DFT results

- Pd₄Pt₂B [Fddd, #70]: r²SCAN lightness in the CIE L*a*b* color space 83, color coordinate a* 0.00, CIE b* 5, C* value in CIELAB color space 5
- Y₃TiPt₁₂ [P4/mmm, #123]: r²SCAN volume per atom 16.6 Å^3/atom
- C₄H₁₂AlN [P2₁/c, #14]: r²SCAN+rVV10 elastic tensor component C46 -1.2 GPa
- Ni3B7O13I [F-43c]: r²SCAN+U rate of change of the band gap with pressure 11.0 meV/GPa, calculated hydrostatic deformation potential of the gap (dE_g/dlnV) -1.90 eV, calculated hydrostatic deformation potential of the lowest direct gap (dE/d ln V) -1.83 eV, log-log slope of magnetic moment versus volume 0.05, bulk modulus −V(∂P/∂V) 172 GPa
- ZrNiPtAl [F4̄3m, #216]: r²SCAN density of states at the Fermi level 0.66 per eV per atom
- Sc2HfZr [Pmm2]: r²SCAN density of states at the Fermi energy including spin-orbit interaction 1.23 per eV per atom, cohesive energy Ec including the spin-orbit interaction 4.84 eV per atom
- Sc2RuPdGa4 [Amm2]: r²SCAN imaginary part of the interband dielectric function at 0.5 eV 96, imaginary part of the interband dielectric function at 0.75 eV 39, imaginary part of the interband dielectric function at 1 eV 27, imaginary part of the interband dielectric function at 1.25 eV 24, imaginary part of the interband dielectric function at 1.5 eV 21, imaginary part of the interband dielectric function at 2 eV 15
- C₂₆H₂₄N₂NiO₂S₄ [P1̄, #2]: r²SCAN+rVV10 splitting of the top two valence bands 0.25 eV